Relaxed structures from a DFT study of SiH3SiH2SiH2 adsorbed on Si-terminated tetragonal WSi2(112) precovered with 14.5 Si per nm²

They can include metastable forms and reference structures, such as a clean host or a free molecule. Learned potentials proposed many of the starting structures, and made any amorphous part.

A slab (H7Si81W24), relaxed in rev-vdW-DF2 with the first 48 atoms held:
112
Lattice="12.8777 0 0 -3.2607 9.6582 0 0 0 30" pbc="T T F"
Si 3.079 3.092 6
Si 9.518 3.092 6
Si -0.154 6.311 6
Si 6.285 6.311 6
Si 3.051 9.531 6
Si 9.49 9.531 6
Si 5.51 2.3 6.67
Si 11.949 2.3 6.67
Si 2.276 5.519 6.67
Si 8.715 5.519 6.67
Si -0.957 8.739 6.67
Si 5.482 8.739 6.67
W 1.479 1.485 7.321
W 7.918 1.485 7.321
W 4.685 4.705 7.321
W 11.124 4.705 7.321
W 1.451 7.924 7.321
W 7.89 7.924 7.321
Si 3.887 0.671 7.973
Si 10.326 0.671 7.973
Si 0.654 3.89 7.973
Si 7.093 3.89 7.973
Si 3.86 7.109 7.973
Si 10.299 7.109 7.973
Si 3.085 3.098 8.643
Si 9.524 3.098 8.643
Si -0.148 6.317 8.643
Si 6.29 6.317 8.643
Si 3.057 9.537 8.643
Si 9.496 9.537 8.643
W 5.493 2.283 9.294
W 11.932 2.283 9.294
W 2.26 5.503 9.294
W 8.699 5.503 9.294
W -0.973 8.722 9.294
W 5.465 8.722 9.294
Si 1.462 1.468 9.946
Si 7.901 1.468 9.946
Si 4.668 4.688 9.946
Si 11.107 4.688 9.946
Si 1.435 7.907 9.946
Si 7.874 7.907 9.946
Si 3.893 0.676 10.616
Si 10.332 0.676 10.616
Si 0.66 3.896 10.616
Si 7.099 3.896 10.616
Si 3.866 7.115 10.616
Si 10.304 7.115 10.616
W 3.083 3.092 11.338
W 9.511 3.094 11.274
W -0.17 6.314 11.29
W 6.291 6.314 11.33
W 3.052 9.514 11.286
W 9.494 9.54 11.29
Si 5.507 2.262 11.881
Si 11.886 2.34 11.862
Si 2.258 5.492 11.938
Si 8.707 5.511 11.902
Si -1.008 8.707 11.921
Si 5.475 8.717 11.904
Si 1.543 1.426 12.562
Si 4.669 4.689 12.644
Si 7.938 7.987 12.564
Si 7.924 1.458 12.663
Si 11.094 4.711 12.679
Si 1.432 7.927 12.671
W 3.922 0.679 13.238
W 10.341 0.679 13.247
W 0.627 3.925 13.231
W 7.115 3.859 13.178
W 3.847 7.119 13.27
W 10.288 7.11 13.33
Si -0.218 6.348 13.846
Si 9.541 3.113 13.859
Si 6.285 6.187 13.929
Si 3.044 9.535 13.893
Si 2.939 2.962 14
Si -0.275 1.613 14.093
Si 5.43 2.484 14.467
Si 8.673 5.448 14.505
Si -1.066 8.926 14.543
Si 5.4 8.963 14.479
Si 2.004 5.879 14.556
Si 8.584 8.554 14.892
Si -0.599 4.039 15.556
Si 4.657 6.096 15.675
Si 4.607 0.39 15.809
Si 9.461 1.446 15.777
Si 7.628 3.214 15.779
Si 10.757 5.97 15.814
Si 3.847 3.874 16.067
Si 7.044 7.117 16.131
Si 3.254 8.086 16.068
Si 0.158 0.526 16.17
Si 1.576 4.57 16.58
Si 11.465 2.2 16.823
Si -0.654 7.57 16.806
Si 5.546 2.365 16.935
Si 8.547 5.301 16.921
Si 5.415 8.921 16.88
Si 2.369 0.176 16.952
Si 1.544 6.821 17.139
H 2.235 2.807 18.767
Si 11.303 2.635 19.131
H -1.2 4.064 19.395
H 9.882 2.433 19.563
H 9.456 9.504 19.567
Si 2.068 2.108 20.082
H 3.147 1.082 20.217
Si -0.089 1.187 20.231
H 2.227 3.13 21.162
H 12.432 1.012 21.675

A slab (H7Si81W24), relaxed in rev-vdW-DF2 with the first 48 atoms held:
112
Lattice="12.8777 0 0 -3.2607 9.6582 0 0 0 30" pbc="T T F"
Si 3.079 3.092 6
Si 9.518 3.092 6
Si -0.154 6.311 6
Si 6.285 6.311 6
Si 3.051 9.531 6
Si 9.49 9.531 6
Si 5.51 2.3 6.67
Si 11.949 2.3 6.67
Si 2.276 5.519 6.67
Si 8.715 5.519 6.67
Si -0.957 8.739 6.67
Si 5.482 8.739 6.67
W 1.479 1.485 7.321
W 7.918 1.485 7.321
W 4.685 4.705 7.321
W 11.124 4.705 7.321
W 1.451 7.924 7.321
W 7.89 7.924 7.321
Si 3.887 0.671 7.973
Si 10.326 0.671 7.973
Si 0.654 3.89 7.973
Si 7.093 3.89 7.973
Si 3.86 7.109 7.973
Si 10.299 7.109 7.973
Si 3.085 3.098 8.643
Si 9.524 3.098 8.643
Si -0.148 6.317 8.643
Si 6.29 6.317 8.643
Si 3.057 9.537 8.643
Si 9.496 9.537 8.643
W 5.493 2.283 9.294
W 11.932 2.283 9.294
W 2.26 5.503 9.294
W 8.699 5.503 9.294
W -0.973 8.722 9.294
W 5.465 8.722 9.294
Si 1.462 1.468 9.946
Si 7.901 1.468 9.946
Si 4.668 4.688 9.946
Si 11.107 4.688 9.946
Si 1.435 7.907 9.946
Si 7.874 7.907 9.946
Si 3.893 0.676 10.616
Si 10.332 0.676 10.616
Si 0.66 3.896 10.616
Si 7.099 3.896 10.616
Si 3.866 7.115 10.616
Si 10.304 7.115 10.616
W 9.487 9.535 11.24
W 3.087 3.091 11.33
W 9.515 3.084 11.261
W -0.161 6.324 11.287
W 6.282 6.316 11.334
W 3.041 9.514 11.308
Si 5.507 2.254 11.892
Si 11.922 2.284 11.905
Si 2.262 5.499 11.923
Si 8.713 5.505 11.887
Si -1.029 8.745 11.928
Si 5.468 8.711 11.92
Si 1.442 1.471 12.581
Si 4.693 4.71 12.628
Si 11.101 4.685 12.649
Si 7.948 8.001 12.559
Si 7.927 1.459 12.676
Si 1.428 7.932 12.674
W 10.356 0.701 13.234
W 0.648 3.919 13.21
W 7.137 3.866 13.188
W 3.863 0.697 13.275
W 3.843 7.114 13.322
W 10.306 7.099 13.26
Si 9.562 3.121 13.847
Si -0.222 6.278 13.822
Si 6.335 6.23 13.934
Si 3.008 9.508 13.931
Si 2.962 3.06 13.966
Si -0.508 1.847 14.425
Si 5.435 2.555 14.476
Si 8.701 5.507 14.483
Si -0.974 8.667 14.537
Si 5.374 9.066 14.49
Si 2.011 5.805 14.591
Si 8.79 8.723 14.788
Si 2.683 1.295 15.632
Si -0.535 4.078 15.623
Si 4.798 5.988 15.708
Si 9.661 1.46 15.795
Si 7.769 3.276 15.787
Si 10.815 6.015 15.811
Si 4.904 0.401 15.993
Si 3.833 3.828 16.141
Si 7.194 7.231 16.052
Si 3.482 7.913 16.065
Si 0.423 0.597 16.207
Si -0.654 7.779 16.73
Si 1.581 4.559 16.765
Si 5.687 2.485 16.934
Si 8.635 5.379 16.91
Si 1.521 6.845 16.907
Si 5.548 8.951 16.892
Si 11.665 2.216 17.016
H 2.778 1.882 18.543
Si -1.411 8.489 18.843
H 2.456 9.113 18.803
H 9.971 8.557 18.888
Si 2.912 0.795 19.567
H -0.985 7.385 19.772
Si 5.154 0.214 19.968
H 6.03 1.391 20.238
H 2.307 1.286 20.846
H 1.917 8.957 21.151

A slab (H7Si81W24), relaxed in rev-vdW-DF2 with the first 48 atoms held:
112
Lattice="12.8777 0 0 -3.2607 9.6582 0 0 0 30" pbc="T T F"
Si 3.079 3.092 6
Si 9.518 3.092 6
Si -0.154 6.311 6
Si 6.285 6.311 6
Si 3.051 9.531 6
Si 9.49 9.531 6
Si 5.51 2.3 6.67
Si 11.949 2.3 6.67
Si 2.276 5.519 6.67
Si 8.715 5.519 6.67
Si -0.957 8.739 6.67
Si 5.482 8.739 6.67
W 1.479 1.485 7.321
W 7.918 1.485 7.321
W 4.685 4.705 7.321
W 11.124 4.705 7.321
W 1.451 7.924 7.321
W 7.89 7.924 7.321
Si 3.887 0.671 7.973
Si 10.326 0.671 7.973
Si 0.654 3.89 7.973
Si 7.093 3.89 7.973
Si 3.86 7.109 7.973
Si 10.299 7.109 7.973
Si 3.085 3.098 8.643
Si 9.524 3.098 8.643
Si -0.148 6.317 8.643
Si 6.29 6.317 8.643
Si 3.057 9.537 8.643
Si 9.496 9.537 8.643
W 5.493 2.283 9.294
W 11.932 2.283 9.294
W 2.26 5.503 9.294
W 8.699 5.503 9.294
W -0.973 8.722 9.294
W 5.465 8.722 9.294
Si 1.462 1.468 9.946
Si 7.901 1.468 9.946
Si 4.668 4.688 9.946
Si 11.107 4.688 9.946
Si 1.435 7.907 9.946
Si 7.874 7.907 9.946
Si 3.893 0.676 10.616
Si 10.332 0.676 10.616
Si 0.66 3.896 10.616
Si 7.099 3.896 10.616
Si 3.866 7.115 10.616
Si 10.304 7.115 10.616
W 3.087 3.087 11.326
W 9.504 3.096 11.271
W -0.167 6.316 11.293
W 6.294 6.316 11.326
W 3.049 9.515 11.288
W 9.499 9.541 11.309
Si 5.508 2.263 11.887
Si 11.871 2.343 11.852
Si 2.259 5.483 11.92
Si 8.707 5.516 11.9
Si -1.001 8.706 11.931
Si 5.477 8.718 11.909
Si 1.564 1.437 12.558
Si 4.668 4.684 12.646
Si 7.934 7.985 12.573
Si 7.908 1.458 12.682
Si 11.093 4.707 12.681
Si 1.43 7.926 12.688
W 0.628 3.905 13.194
W 7.114 3.869 13.184
W 3.856 7.104 13.237
W 3.93 0.69 13.267
W 10.328 0.68 13.254
W 10.301 7.11 13.329
Si 9.54 3.113 13.857
Si 6.273 6.192 13.929
Si -0.201 6.325 13.857
Si 3.026 9.501 13.901
Si 2.934 3.012 14.017
Si -0.284 1.606 14.057
Si 5.394 2.546 14.476
Si 8.704 5.444 14.491
Si 2.058 5.777 14.475
Si 5.33 9.004 14.485
Si -1.059 8.929 14.559
Si 8.543 8.551 14.889
Si -0.466 4.1 15.595
Si 4.561 6.244 15.666
Si 9.5 1.498 15.813
Si 7.636 3.244 15.782
Si 10.8 5.981 15.816
Si 4.579 0.458 15.865
Si 0.183 0.511 16.106
Si 3.828 3.981 16.127
Si 7.016 7.109 16.122
Si 3.153 8.244 16.359
Si 1.631 4.851 16.636
Si 11.556 2.234 16.809
Si 5.536 2.452 16.939
Si 8.559 5.331 16.883
Si -0.601 7.56 16.86
Si 5.439 8.965 16.872
Si 2.352 0.16 16.992
Si 1.566 6.997 17.577
H 8.16 2.759 18.972
Si 11.889 2.523 19.116
H 10.966 5.566 19.11
H 0.493 2.66 19.306
H 11.442 1.281 19.829
Si 10.719 4.368 19.976
Si 8.469 3.697 20.096
H 7.495 4.828 20.077
H 8.305 2.938 21.376
H 11.224 4.686 21.351

A slab (H7Si81W24), relaxed in rev-vdW-DF2 with the first 48 atoms held:
112
Lattice="12.8777 0 0 -3.2607 9.6582 0 0 0 30" pbc="T T F"
Si 3.079 3.092 6
Si 9.518 3.092 6
Si -0.154 6.311 6
Si 6.285 6.311 6
Si 3.051 9.531 6
Si 9.49 9.531 6
Si 5.51 2.3 6.67
Si 11.949 2.3 6.67
Si 2.276 5.519 6.67
Si 8.715 5.519 6.67
Si -0.957 8.739 6.67
Si 5.482 8.739 6.67
W 1.479 1.485 7.321
W 7.918 1.485 7.321
W 4.685 4.705 7.321
W 11.124 4.705 7.321
W 1.451 7.924 7.321
W 7.89 7.924 7.321
Si 3.887 0.671 7.973
Si 10.326 0.671 7.973
Si 0.654 3.89 7.973
Si 7.093 3.89 7.973
Si 3.86 7.109 7.973
Si 10.299 7.109 7.973
Si 3.085 3.098 8.643
Si 9.524 3.098 8.643
Si -0.148 6.317 8.643
Si 6.29 6.317 8.643
Si 3.057 9.537 8.643
Si 9.496 9.537 8.643
W 5.493 2.283 9.294
W 11.932 2.283 9.294
W 2.26 5.503 9.294
W 8.699 5.503 9.294
W -0.973 8.722 9.294
W 5.465 8.722 9.294
Si 1.462 1.468 9.946
Si 7.901 1.468 9.946
Si 4.668 4.688 9.946
Si 11.107 4.688 9.946
Si 1.435 7.907 9.946
Si 7.874 7.907 9.946
Si 3.893 0.676 10.616
Si 10.332 0.676 10.616
Si 0.66 3.896 10.616
Si 7.099 3.896 10.616
Si 3.866 7.115 10.616
Si 10.304 7.115 10.616
W 9.487 9.535 11.24
W 3.086 3.091 11.33
W 9.515 3.085 11.262
W -0.161 6.324 11.288
W 6.284 6.315 11.333
W 3.042 9.514 11.307
Si 5.507 2.255 11.892
Si 11.922 2.284 11.908
Si 2.262 5.498 11.923
Si 8.713 5.506 11.887
Si -1.028 8.745 11.923
Si 5.468 8.711 11.919
Si 1.439 1.472 12.582
Si 4.695 4.71 12.63
Si 7.949 8.001 12.56
Si 7.924 1.458 12.675
Si 11.101 4.686 12.652
Si 1.43 7.931 12.674
W 10.354 0.704 13.232
W 0.646 3.918 13.214
W 7.136 3.864 13.189
W 3.864 0.699 13.267
W 3.847 7.113 13.316
W 10.312 7.102 13.264
Si 9.558 3.118 13.847
Si -0.218 6.275 13.828
Si 6.346 6.23 13.932
Si 3.005 9.504 13.939
Si 2.968 3.067 13.962
Si -0.516 1.846 14.44
Si 5.442 2.541 14.483
Si 8.725 5.49 14.477
Si -0.955 8.667 14.521
Si 5.374 9.065 14.487
Si 2.02 5.801 14.588
Si 8.793 8.73 14.779
Si 2.668 1.302 15.607
Si -0.533 4.096 15.636
Si 4.804 5.98 15.695
Si 9.661 1.457 15.796
Si 7.762 3.263 15.791
Si 10.826 6.07 15.843
Si 4.875 0.381 15.993
Si 7.198 7.236 16.041
Si 3.84 3.818 16.144
Si 3.507 7.905 16.069
Si 0.421 0.584 16.225
Si -0.583 7.85 16.732
Si 1.59 4.553 16.768
Si 5.679 2.455 16.948
Si 8.628 5.381 16.89
Si 1.55 6.837 16.898
Si 5.563 8.948 16.892
Si 11.664 2.218 17.012
H 8.746 8.154 18.693
H 2.303 0.71 18.751
Si -1.026 8.872 18.818
H -1.611 5.21 19.017
Si 9.858 7.992 19.682
H 0.09 8.42 19.722
Si 10.399 5.742 20.118
H 9.211 4.856 20.28
H 9.462 8.676 20.954
H -1.68 5.714 21.383

A slab (H7Si81W24), relaxed in rev-vdW-DF2 with the first 48 atoms held:
112
Lattice="12.8777 0 0 -3.2607 9.6582 0 0 0 30" pbc="T T F"
Si 3.079 3.092 6
Si 9.518 3.092 6
Si -0.154 6.311 6
Si 6.285 6.311 6
Si 3.051 9.531 6
Si 9.49 9.531 6
Si 5.51 2.3 6.67
Si 11.949 2.3 6.67
Si 2.276 5.519 6.67
Si 8.715 5.519 6.67
Si -0.957 8.739 6.67
Si 5.482 8.739 6.67
W 1.479 1.485 7.321
W 7.918 1.485 7.321
W 4.685 4.705 7.321
W 11.124 4.705 7.321
W 1.451 7.924 7.321
W 7.89 7.924 7.321
Si 3.887 0.671 7.973
Si 10.326 0.671 7.973
Si 0.654 3.89 7.973
Si 7.093 3.89 7.973
Si 3.86 7.109 7.973
Si 10.299 7.109 7.973
Si 3.085 3.098 8.643
Si 9.524 3.098 8.643
Si -0.148 6.317 8.643
Si 6.29 6.317 8.643
Si 3.057 9.537 8.643
Si 9.496 9.537 8.643
W 5.493 2.283 9.294
W 11.932 2.283 9.294
W 2.26 5.503 9.294
W 8.699 5.503 9.294
W -0.973 8.722 9.294
W 5.465 8.722 9.294
Si 1.462 1.468 9.946
Si 7.901 1.468 9.946
Si 4.668 4.688 9.946
Si 11.107 4.688 9.946
Si 1.435 7.907 9.946
Si 7.874 7.907 9.946
Si 3.893 0.676 10.616
Si 10.332 0.676 10.616
Si 0.66 3.896 10.616
Si 7.099 3.896 10.616
Si 3.866 7.115 10.616
Si 10.304 7.115 10.616
W 9.494 9.53 11.249
W 3.087 3.097 11.323
W 9.513 3.088 11.265
W -0.163 6.322 11.298
W 6.286 6.319 11.329
W 3.05 9.512 11.292
Si 5.505 2.265 11.885
Si 11.917 2.279 11.901
Si 2.256 5.503 11.918
Si 8.716 5.509 11.898
Si -1.004 8.721 11.919
Si 5.47 8.713 11.91
Si 1.462 1.468 12.624
Si 7.954 8.001 12.551
Si 7.925 1.46 12.671
Si 4.665 4.69 12.652
Si 11.107 4.695 12.667
Si 1.423 7.935 12.697
W 3.909 0.709 13.227
W 10.355 0.697 13.238
W 0.643 3.897 13.18
W 7.121 3.871 13.18
W 3.838 7.114 13.319
W 10.305 7.117 13.311
Si 9.541 3.122 13.849
Si 6.313 6.21 13.915
Si -0.198 6.329 13.893
Si 3.022 9.536 13.909
Si 2.947 3.02 13.998
Si -0.516 1.899 14.418
Si 5.412 2.526 14.473
Si 8.701 5.465 14.488
Si 2.073 5.657 14.51
Si 5.408 9.016 14.477
Si -1.198 9.059 14.508
Si 8.643 8.644 14.84
Si -0.429 4.138 15.646
Si 4.773 6.061 15.718
Si 4.586 0.422 15.787
Si 9.585 1.494 15.791
Si 7.662 3.228 15.776
Si 10.832 6.005 15.773
Si 3.368 8.006 16.002
Si 3.851 3.882 16.142
Si 7.115 7.175 16.083
Si 0.154 0.544 16.259
Si 1.691 4.827 16.708
Si -0.545 7.594 16.752
Si 2.376 0.181 16.933
Si 5.567 2.352 16.929
Si 8.604 5.343 16.891
Si 5.473 8.939 16.866
Si 11.565 2.302 16.994
Si 1.679 7.072 17.404
H 5.356 5.573 18.338
H 2.976 9.108 19.497
Si 2.159 7.855 19.58
Si 5.461 5.803 19.814
H 6.319 7.004 20.045
H 0.872 8.175 20.279
H 6.111 4.605 20.429
H 2.511 4.891 20.555
Si 3.316 6.146 20.703
H 3.426 6.454 22.165
